{"formula": "Ru(0001)-p(2×2)-O (θ = 1/4, hcp sites)", "case": "C atom (in CO; bonded to O, and to Ru of the surface) of reacted Cr(CO)6 (split into C5CrO5 (on Ru) and CO (on Ru)), adsorbate coverage of 0.99 per nm²", "xc": "RPBE ΔSCF on r2SCAN+rVV10 geometries", "remark": "its lab check passed, but had no case like this; other products may be lower", "C 1s BE (vs. EF, one-point calibration to experiment) [eV]": 285.46}
{"formula": "Al2O3 (amorphous, 7.2 surface OH per nm²)", "case": "C atom (bonded to 2 O and C) of intact adsorbed acetic acid, adsorbate coverage of 0.90 per nm²", "xc": "HSE06 ΔSCF on r2SCAN+rVV10 geometries", "remark": "one small patch, and a learned potential made the glass; the surface is metastable, as it has a lower form; less sure, as electrons probably drifted into a level that the hole pulls down", "C 1s XPS binding energy referred to the vacuum level of the surface before adsorption and calibrated to a single measured peak [eV]": 295.46}
{"formula": "gaseous 1-methylcyclopentadiene (MeCpH)", "case": "C atom (bonded to H and 2 C; C-C 1.35 to 1.46 Å; the lower in binding energy of 2 such), isolated molecule", "xc": "r2SCAN ΔSCF on r2SCAN+rVV10 geometries", "carbon 1s ionisation energy referred to the vacuum level and calibrated against one measured line [eV]": 289.90, "C 1s BE shift from C with 4 bonded H neighbors in CH4 vapor [eV]": -0.94, "initial-state contribution to the C 1s core-level shift relative to C bonded to 4 H in gas-phase CH4 [eV]": 0.29, "final-state relaxation contribution to the C 1s chemical shift from carbon bonded to 4 hydrogen atoms in the free CH4 molecule [eV]": -1.23}
{"formula": "gaseous tricarbonyl(methylcyclopentadienyl)manganese (Mn(MeCp)(CO)3)", "case": "C atom (bonded to 3 C and Mn), isolated molecule", "xc": "PBEsol ΔSCF on r2SCAN+rVV10 geometries", "remark": "its lab check passed, but lacked some of these elements", "carbon 1s ionisation energy referred to the vacuum level and calibrated against one measured line [eV]": 291.43, "C 1s BE shift from C with 4 bonded H neighbors in CH4 vapor [eV]": 0.59}
{"formula": "bare C54-TiSi2(001)", "case": "C atom (bonded to 2 C and F) of intact adsorbed hexafluorobutadiene, coverage 0.64 per nm²", "xc": "RPBE ΔSCF on r2SCAN+rVV10 geometries", "remark": "its lab check passed, but had no case like this; the thin slab distorts; the surface is metastable, as it has a lower form; at best metastable, as a reacted form is lower", "C 1s BE (vs. EF, one-point calibration to experiment) [eV]": 287.25}
{"formula": "α-cristobalite SiO2 (101) with a trimethylsiloxy grafting density of 2.4 nm⁻² and a surface OH density of 2.4 nm⁻²", "case": "surface C atom (bonded to 3 H, and to C of the adsorbate; 0.6 Å below the adsorbate-free surface's top heavy atom) beside reacted CO2 (turned into C2H3O2 (with CH3 from the slab, on Si)), adsorbate coverage of 0.61 per nm²", "xc": "PBEsol ΔSCF on r2SCAN+rVV10 geometries", "remark": "its lab check passed, but had no case like this; one of several forms of this termination; other products may be lower", "C 1s XPS binding energy referred to the vacuum level of the surface before adsorption and calibrated to a single measured peak [eV]": 290.04}
{"formula": "clean surface of InGaZnO4 in the amorphous phase", "case": "C atom (bonded to 3 H and N; one of 2 alike) of intact adsorbed SiH3(NMe2), adsorbate coverage of 0.86 per nm²", "xc": "HSE06 ΔSCF on r2SCAN+rVV10 geometries", "remark": "its lab check passed, but had no case like this; one small patch, and a learned potential made the glass; at best metastable, as a reacted form is lower", "C 1s XPS binding energy referred to the vacuum level of the surface before adsorption and calibrated to a single measured peak [eV]": 291.22}
{"formula": "bare CoSi2(111), ending in a Si-Co-Si trilayer", "case": "C atom (bonded to H, 2 C and Mg; one of 3 alike) of intact adsorbed MgCp2, coverage 0.91 per nm²", "xc": "r2SCAN ΔSCF on r2SCAN+rVV10 geometries", "remark": "its lab check passed, but had no case like this; partly dissociated, with a bond stretched by over 18%", "C 1s BE (vs. EF, one-point calibration to experiment) [eV]": 284.57}
{"formula": "uncovered (110) face of tungsten", "case": "C atom (bonded to 3 H and S) of intact adsorbed MeSH, adsorbate coverage of 0.88 per nm²", "xc": "RPBE ΔSCF on r2SCAN+rVV10 geometries", "remark": "its lab check passed, but had no case like this; at best metastable, as a reacted form is lower", "C 1s BE (vs. EF, one-point calibration to experiment) [eV]": 284.99}
{"formula": "(2×2) phase of fcc-site O on Ir(111) at 1/4 ML coverage", "case": "C atom (in CH3; bonded to 3 H, and to O of the surface) of reacted AlHMe2 (split into CH3Al (on Ir and O), H (on Ir) and CH3 (on O)), adsorbate coverage of 0.98 per nm²", "xc": "RPBE ΔSCF on r2SCAN+rVV10 geometries", "remark": "its lab check passed, but had no case like this; other products may be lower", "C 1s BE (vs. EF, one-point calibration to experiment) [eV]": 285.57}
{"formula": "uncovered (110) face of molybdenum", "case": "C atom (in C2H2; bonded to H and C, and to 3 Mo of the surface; one of 2 alike) of reacted C2H4 (split into C2H2 (on Mo) and 2 × H (on Mo)), adsorbate coverage of 0.89 per nm²", "xc": "RPBE ΔSCF on r2SCAN+rVV10 geometries", "remark": "other products may be lower", "C 1s BE (vs. EF, one-point calibration to experiment) [eV]": 283.71}
{"formula": "hydroxylated monoclinic HfO2(-111) surface (2.3 terminal OH/nm², 2.3 bridging OH/nm²)", "case": "C atom (bonded to 3 H and Si; one of 6 alike) of intact adsorbed SiMe3(NHSiMe3), adsorbate coverage of 0.76 per nm²", "xc": "PBEsol ΔSCF on r2SCAN+rVV10 geometries", "remark": "its lab check passed, but had no case like this", "C 1s XPS binding energy referred to the vacuum level of the surface before adsorption and calibrated to a single measured peak [eV]": 289.31}
{"formula": "amorphous Si3N4 (NH2: 4.3 nm⁻², NH: 4.3 nm⁻²)", "case": "C atom (in C6O6W; bonded to O and W; 1.7 Å above the adsorbate-free surface's top heavy atom; one of 4 alike) of reacted W(CO)6 (inserted into a surface Si-N bond), adsorbate coverage of 0.86 per nm²", "xc": "r2SCAN ΔSCF on r2SCAN+rVV10 geometries", "remark": "its lab check passed, but had no case like this; one small patch, and a learned potential made the glass; the surface is metastable, as it has a lower form; other products may be lower", "C 1s XPS binding energy referred to the vacuum level of the surface before adsorption and calibrated to a single measured peak [eV]": 290.38}
{"formula": "clean RuAl(110)", "case": "C atom (in C2H6Al; bonded to 3 H and Al, and to Ru of the surface) of reacted AlHMe2 (split into C2H6Al (on Ru) and H (on Ru)), adsorbate coverage of 1.00 per nm²", "xc": "RPBE ΔSCF on r2SCAN+rVV10 geometries", "remark": "its lab check passed, but had no case like this; other products may be lower", "C 1s BE (vs. EF, one-point calibration to experiment) [eV]": 283.59}
{"formula": "H-terminated Si(100)-(2×1) (one H per dimer atom)", "case": "C atom (in C5H13O2Si; bonded to 3 H and O; one of 2 alike) of the adsorbed product of the step Si-H* + Si(nPr)(OMe)3 → Si-Si(nPr)(OMe)2* + MeOH, adsorbate coverage of 0.85 per nm²", "xc": "HSE06 ΔSCF on r2SCAN+rVV10 geometries", "remark": "its lab check passed, but had no case like this; the product may have lower forms", "C 1s XPS binding energy referred to the vacuum level of the surface before adsorption and calibrated to a single measured peak [eV]": 290.92}
{"formula": "gaseous tris(acetylacetonato)indium (In(acac)3)", "case": "C atom (bonded to O and 2 C; one of 6 alike), molecule in vacuo", "xc": "RPBE ΔSCF on r2SCAN+rVV10 geometries", "remark": "its lab check passed, but lacked some of these elements", "carbon 1s ionisation energy referred to the vacuum level and calibrated against one measured line [eV]": 291.99, "C 1s BE shift from C with 4 bonded H neighbors in CH4 vapor [eV]": 1.14}